Computed values

When MnFeCoGa in I-4m2 (3 + 3 superlattice) is calculated with DFT (PBEsol) (remark: doubtful), the R at 589 nm is 60.16 %, the index of refraction n for 589 nm light is 3.682, the extinction coefficient k at 589 nm is 3.879, the index of refraction n for 193 nm light is 1.720 and the extinction coefficient k at 193 nm is 1.594.